Simulation summary

- diamond cubic Si [Fd-3m], interstitial F next to interstitial O, charge 0, spin 1/2, about Cs symmetry, nucleus: Si with 4 Si at 2.35 to 2.37 Å, 3.16 Å from the atom with the most spin, mean of 2 alike: DD-PBE0 on HSE06 geometries (remark: this charge is never the stable one) net spin within the atom's Voronoi cell 0.028 electrons